Ga2Te2S (No. 9); r²SCAN+rVV10; electron effective mass m*: 0.46 m₀